Computed values

Task: estimate the r2SCAN+U result for AgCoO₂ in P6₃/mmc.
Answer: average Bader charge of Ag 0.52 e, average Bader charge of Co 1.51 e and average Bader charge of O -1.02 e

Task: estimate the r²SCAN result for GaO₁₂Rb₂Si₄Tb in C2/c.
Answer: average Bader charge of Rb 0.89 e, average Bader charge of Tb 2.29 e, average Bader charge of Ga 2.00 e, average Bader charge of Si 3.33 e and average Bader charge of O -1.62 e